First-principles data

Calculations on LiNbO3-type zinc metagermanate with HSE06 yield a theoretical largest E_g near the Fermi energy of 3.686 eV and a theoretical occupied-unoccupied gap of 3.686 eV.
With r2SCAN, we obtain for P substituting for C (site 1 of 7) in Hf3Ta3NbC7 (space group I4mm) (7.14% P) a density of states N(E) averaged over approximately E_F ± 0.4 eV of 0.266 states/eV per atom.
Calculations on orthorhombic AsMgSb (space group Cmc21) with SOGGA yield a density of states N(E) averaged over approximately E_F ± 0.4 eV of 0.191 states/eV per atom.
With r2SCAN+rVV10, we obtain for an ultrathin sheet of orthorhombic Ni2TaTe2 (space group Pnma) (1L) a density of states N(E) averaged over approximately E_F ± 0.2 eV of 0.471 states/eV per atom.
With r2SCAN, we obtain for the (110) surface plane of tetragonal Mn5Nb4V (space group P4/mmm) (6.3 Å thick film) (remark: doubtful) a specific surface energy of 2.1 J/m^2.
Calculations on the neutral point defect V_{Zr} in rhombohedral N8TaY3Zr3 (space group R-3m) (pure-element reservoirs, 30-atom supercell) with r2SCAN+rVV10 yield a ΔE_f of 7.0 eV.
Calculations on MgLa2MnO6 (space group R-3) with SOGGA yield a theoretical largest E_g near the Fermi energy of 1.711 eV and a theoretical occupied-unoccupied gap of 1.711 eV.
Calculations on monoclinic CO5Sc5 (space group C2/m) with r2SCAN yield a unit-cell edge length a of 10.04 Å, a cell parameter along the b axis of 4.388 Å, a c of 6.289 Å, a calculated density of 4.010 g/cm3, an average nearest-neighbor distance ⟨d_NN⟩ of 2.165 Å and a β (conventional cell) of 108.8 deg.
Calculations on trigonal PtY3Zn2 (space group P-3m1) with PBEsol yield an E_form of -0.6 eV/atom.
Calculations on Zr4Mo4CN7 (space group Pm) with r2SCAN yield a unit-cell edge length a of 5.234 Å, a cell parameter along the b axis of 3.027 Å and a c of 11.43 Å.
Calculations on the (010) surface plane of orthorhombic SiY3 (space group Pnma) (13.6 Å thick film) with LDA yield an electron work function of 3.1 eV.
Calculations on the neutral point defect V_{N} in rhombohedral Hf6InN (space group R-3) (pure-element reservoirs, 32-atom supercell) with r2SCAN (remark: doubtful) yield a ΔE_f of 4.0 eV.